Compound, Symmetry, System, Functional, Remark, Static relative permittivity
B4La3S12Y, #6, -, r2SCAN, -, 11.9
Ba2Nb2O7 (barium niobium oxide), #12, "[010] axis strained by +3%, remaining dimensions unchanged", PBEsol, -, 8.8
Cl3F3RaSn, #1, -, PBEsol, -, 7.2
BaAu2O4 (barium gold oxide), #88, "[001] axis strained by +2.4%, remaining dimensions unchanged", PBEsol, -, 11.4
β-AsBiO4, -, biaxially strained by -1% in the (110) plane, r2SCAN, -, 30.7
ordered Cd0.75Zn0.25Te0.25S0.75, #25, -, PBEsol, doubtful, 10.7
KIrS2 (potassium iridium sulfide), #164, -, PBEsol, -, 10.6
ordered Mg0.5Zn0.5S0.25Se0.75, #156, [11-20] axis strained uniaxially by +2%, PBEsol, -, 8.9